Computed values

formula	space group	case	method	remark	result
SrPdCuAsSb	P4/nmm	(100) surface, 9.0 Å film	PBEsol	-	calculated band gap 0.00 eV
K7RbPd4S4Se4	P1, #1	-	MACE-MPA-0+D3(BJ) (machine-learned potential)	-	S-wave velocity of the polycrystalline material 1.985 km s⁻¹; elastic Debye temperature θ_D 225.1 K
barium peroxide (BaO2)	Cmce, #64	neutral Vac_O (site 2 of 2), 24-atom cell	HSE06	-	calculated widest gap in the density of states around E_F 4.340 eV; calculated HOMO-LUMO gap 4.340 eV
ZrCu2Zn	Fm-3m	-	HSE12s	-	calculated band gap 0.00 eV
A15 V3Sb	-	In_Sb, 1 in 8	r2SCAN+SOC	doubtful: it includes the strain energy of another functional's geometry	substitutional energy 1.45 eV
HfZrVS6	P312, #149	-	r2SCAN+D3(BJ)	-	formation energy from the elements -1.55 eV/atom
Nb2MoTe6	C2/m, #12	ultrathin sheet, 1 layer	LDA	doubtful	work function Φ 5.00 eV
In3P2Sb	Cm	Ga substituting for In (site 1 of 6), 1 in 18	MACE-MPA-0+D3(BJ) (machine-learned potential)	-	substitutional energy -0.10 eV
3C-aluminum nitride	-	Te_Al, 1 in 27	r2SCAN+rVV10	-	substitutional energy 9.80 eV
BaRu2O8	P-1, #2	N_O (site 3 of 3), 1 in 24	GAM	doubtful: it includes the strain energy of another functional's geometry	substitutional energy 2.30 eV
Ge4SSe3	P21	Sb substituting for Ge (site 4 of 4), 1 in 16	HSE06	-	calculated HOMO-LUMO gap 0.000 eV
Cd6Se5Te	Pmm2, #25	neutral Te_Se (site 2 of 3), 24-atom cell, from the pure elements	PBEsol	-	defect formation enthalpy ΔH_f 0.47 eV
BaMg2Si2	I4/mmm, #139	(100) face, 6.9 Å film	r2SCAN+SOC	-	calculated band gap 0.00 eV
BaLa2O4	Cmcm, #63	neutral Vac_La, 28-atom cell, from the pure elements	r2SCAN	-	defect formation enthalpy ΔH_f 12.30 eV
SrAgCu2Sb2	P-3m1, #164	K_Sr, 1 in 4	r2SCAN	-	substitutional energy 1.46 eV
Ta2NbSiC4	P3m1, #156	(11-20) face, 6.6 Å film	HSE06	-	mean density of states in a window of roughly ±0.2 eV centred on E_F 0.261 states/eV per atom